Computed values

Q: What does r²SCAN give for the 6 Ga atoms in amorphous oxide with a metal composition of In:Ga:Zn = 10:1:1 (defect-free, quenched sample 1) (remark: not checked against measurements; a learned potential made the glass)?
A: The mean initial-state Ga 1s binding-energy shift (of the 5 bonded to 4 O, relative to the mean of all) is 0.00 eV.

Task: estimate the r²SCAN result for the 24 Ga atoms in am-InGaZnO$_4$ (defect-free, quenched sample 8) (remark: not checked against measurements; a learned potential made the glass).
Answer: mean initial-state Ga 1s binding-energy shift (of the 19 bonded to 4 O, relative to the mean of all) -0.05 eV and mean initial-state Ga 1s binding-energy shift (of the 5 bonded to 5 O, relative to the mean of all) 0.19 eV

Q: What does r²SCAN give for the 16 Ga atoms in amorphous oxide with a metal composition of In:Ga:Zn = 4:2:3 (defect-free, quenched sample 4) (remark: not checked against measurements; a learned potential made the glass)?
A: The mean initial-state Ga 1s binding-energy shift (of the 11 bonded to 4 O, relative to the mean of all) is 0.02 eV and the mean initial-state Ga 1s binding-energy shift (of the 5 bonded to 5 O, relative to the mean of all) is -0.05 eV.